Computed values

compound	space group	system	theory	remark	result
Ru(PhEt) adsorbed on Ru(0001)	-	PhEt: ethylbenzene	rev-vdW-DF2	-	shortest bond from adsorbate Ru to surface Ru 2.49 Å; longest C-C bond length within the adsorbate 1.52 Å; longest Ru-C bond length within the adsorbate 2.32 Å
In2O3 in the amorphous state	-	O atom (neighbours In at 2.07 Å (which has 5 O), In at 2.14 Å (5 O), In at 2.18 Å (5 O), In at 2.33 Å (6 O)), quenched, defect-free, sample ID 4, 1 eV broadening applied, energy calibrant: measured ZnO peak	r²SCAN with a full core hole	such values missed their lab check; a learned potential made the glass	onset of the O K-edge absorption (where the cross-section reaches 0.25 Mb) 531.73 eV; centroid of the O K-edge absorption (over 528 to 548 eV) 538.26 eV; peak energy of the O K-edge absorption (1st of 2 peaks) 533.3 eV; peak energy of the O K-edge absorption (2nd of 2 peaks) 537.9 eV
amorphous oxide with a metal composition of In:Ga:Zn = 2:1:1	-	Zn atom (bonded to 5 O; to 4 O without the defect; 3.45 Å from the defect) at interstitial H (charge -1; as a hydroxyl; nearest metals In at 2.7 Å, In at 2.8 Å, In at 2.9 Å, Ga at 2.9 Å and Ga at 2.9 Å)	LAK on r²SCAN geometries	such values missed their lab check; a learned potential made the glass; metals trap two of the electrons, and in HSE06 such forms are almost never as stable as charge +1; includes a lasting rearrangement of the glass	quadrupole coupling C_Q of ⁶⁷Zn -22.2 MHz
aqueous [Ir(NO3)(H2O)5]²⁺	-	octahedral, singlet, ligand bound by 1 O; ligand, in any protonation state: nitrate	B3LYP-D4/C-PCM with no outer waters	-	O-H bond length of the most positive H 0.976 Å; zero-point energy 387.1 kJ/mol; coordination number of Ir 6
reaction TaH3Cp2* → TaH3(Cp)* + (Cp)* on Si-terminated TaSi2(10-12)	-	-	RPBE//rev-vdW-DF2	it probably has a faster way to split; DFT didn't follow the whole path	activation barrier from the adsorbed reactant 0.96 eV; energy of the transition state relative to the gas-phase reactant 0.94 eV
bare amorphous InGaZnO4	-	surface Zn atom (bonded to 3 O, and to O of the adsorbate; 1.5 Å below the adsorbate-free surface's top heavy atom) beside intact adsorbed CO2, coverage 0.86 per nm²	r²SCAN+rVV10	one small patch, and a learned potential made the glass; a bond of the surface opens	shortest bond length Zn-O 1.91 Å; longest bond length Zn-O 2.07 Å; bond length Zn-O (to the adsorbate) 2.00 Å
α-cristobalite SiO2(101) with 4.9 single silanols per nm²	-	surface O atom (bonded to H and Si, and to Ru of the adsorbate; donating an H bond to O; 0.1 Å below the adsorbate-free surface's top heavy atom) beside the adsorbed product of the step O-H* + Ru(EtCp)(dmpd) → O-Ru(dmpd)* + EtCpH (dmpd = 2,4-dimethylpentadienyl), coverage 0.61 per nm²	r²SCAN on r²SCAN+rVV10 geometries	the product may have lower forms	Bader charge of O (ground state) -1.46 e; Bader charge of O (with the core hole, counting its charge) -0.91 e
wurtzite-type GaN with magnesium substituted on 12.5% and germanium on 12.5% of the cation sites	-	stress-free, Ga36Mg6Ge6N48 SQS supercell, one configuration	PBEsol	the same calculation in HSE06 missed its lab check	calculated band gap (counting any defect levels) 1.22 eV
wurtzite GaN	P63mc	Co on Ga's site, charge 0, spin 2, about Cs symmetry, nucleus: Co with 4 N at 1.94 to 1.96 Å, part of the defect and with the most spin	PBEsol on HSE06 geometries	transition-metal guests' couplings missed their lab check; not a gapped ground state in this method; the orbital term is left out, and may be large	isotropic ⁵⁹Co hyperfine coupling a -92.3 MHz; axial ⁵⁹Co hyperfine coupling b (A∥ = a + 2b) 5.89 MHz
amorphous Si3N4 surface terminated with 4.3 NH2 and 4.3 NH per nm²	-	etch step (*N)2SiF2 + HF(g) → (*N)SiF3 + *NH (HF breaking the Si-N back bond; once the site has reacted with 1 HF), at the Si atom initially bonded to two F (1.59, 1.61 Å) and two N (1.73, 1.75 Å), 1.73 Å bond cleaved, 1.16 nm² surface cell	r²SCAN+rVV10	not checked against measurements; one patch of a glass that a learned potential made; one site of one small amorphous model; other bonds change too; the surface is metastable, as it has a lower form	reaction energy (from the separated reactants to the product, at the best site found) -1.43 eV
O loss from CH3C(CH3)O* to give CH3CCH3* and O* on Si-terminated C49-TiSi2(021) (a axis shortest, b axis longest)	-	-	rev-vdW-DF2	this method missed its lab check	energy of the transition state relative to the gas-phase reactant -0.98 eV
O vacancy near the o-Hf0.5Zr0.5O2(100)/a-SiO2 interface	-	0.3 Å into the orthorhombic Hf0.5Zr0.5O2 from interface 1, total charge 0, reaction: the O vacancy + H2 → 2 H on its cations	r²SCAN+rVV10	one path at one site in one model; the bonds that change differ from those named; the reactants have a lower arrangement; not checked against measurements	energy of the initial state relative to the neutral site alone and H2 in the gas 0.37 eV
the aqueous cleavage of the Ti-O bond of Ti(OH)3-OSi(OH)3 (a cluster model of a silicate of Ti) by acid hydrolysis with H3O⁺	-	3 further explicit waters, etchant at 1 mol/L, hydrolysis	ωB97M-V/SMD//B3LYP-D4	this method missed its lab check; the metal has fewer neighbors than in many solids, so may react far more easily than its film; the metal may hold too few waters; ωB97M-V's barriers on metals are below measured ones; forms with a further bridge, which can be much lower, were left out	Gibbs energy barrier at 25 °C (largest rise from the reactants or any minimum reached first) 32.3 kJ/mol; log10 of the Eyring rate per bond in s⁻¹ (25 °C, 1 mol/L of etchant) 7.1
the gas-phase reaction Zn(C2H5)(acac) → Zn(C2H5) + acac	-	acac: acetylacetonate	rev-vdW-DF2//PBE0-D3(BJ)	not checked against measurements	reaction enthalpy at 298 K 375.8 kJ/mol
adsorbed HfF4 on a-Si2N2O with coverages of 1.7 nm⁻² NH2, 3.4 nm⁻² OH and 3.4 nm⁻² NH	-	0.85 intact molecules per nm²	r²SCAN+rVV10	one small patch, and a learned potential made the glass; the surface is metastable, as it has a lower form	net Bader charge on the adsorbate -0.16 e; vacuum level shift on adsorption 1.29 eV
dissociative attachment of a free electron to WFCl3 (gas phase, products WCl3⁻ and F)	-	-	PBE0-D3(BJ)//ωB97X-D3(BJ)	not checked against measurements	thermochemical threshold energy at 0 K 3.20 eV